First-principles data

Q: What does PET-OMat-S (machine-learned potential) give for Mg₃La₃CuAu₂Zn₃ (Imm2)?
A: The transverse speed of sound in a polycrystal is 1.384 km/s and the elastic Debye temperature is 165.7 K.